| compound | space group | functional | theoretical lowest direct bandgap [eV] | bandgap calculated with spin–orbit coupling (SOC) [eV] |
|---|---|---|---|---|
| InAlO3 (indium aluminum oxide) | Pnma | HSE | 4.13 | 4.13 |
| CaMgSn2N4 (calcium magnesium tin nitride) | R-3m | HSE | 2.99 | 2.95 |